When an F atom (bonded to Ta; F-Ta 1.88 Å; one of 3 alike) of intact adsorbed TaF5 on bare Si(100), with buckled dimers (p(2×2)) (coverage 0.85 per nm²) is calculated with r2SCAN ΔSCF on r2SCAN+rVV10 geometries (remark: not checked against measurements; partly dissociated, with a bond stretched by over 18%), the initial-state part of the F 1s shift (relative to F bonded to Ta in gaseous TaF5, 1.84 Å from its heavy neighbour) is -0.70 eV. When an F atom (in F4HMoO; bonded to Mo) of the adsorbed product of the step O-MoF5* + H2O → O-MoF4(OH)* + HF (earlier: MoF6 binds at O-H and loses F as HF) on (0001)-oriented α-Al2O3 with its surface hydroxylated to 15.3 bridging OH per nm² (adsorbed at a surface density of 0.73 × 10¹⁴ per cm²) is calculated with r2SCAN ΔSCF on r2SCAN+rVV10 geometries (remark: not checked against measurements; the product may have lower forms), the F 1s initial-state shift vs. Mo-bound F in MoF6(g) is -3.31 eV. We ran r2SCAN ΔSCF on r2SCAN+rVV10 geometries on an F atom (bonded to Ta; F-Ta 1.88 Å) of intact adsorbed TaF5 on clean Ru(0001) surface (adsorbed at a surface density of 0.99 × 10¹⁴ per cm²) (remark: not checked against measurements) and found that its initial-state part of the F 1s shift (relative to F bonded to Ta in gaseous TaF5, 1.84 Å from its heavy neighbour, after adding the adsorbate-free surface's work function) is -1.79 eV.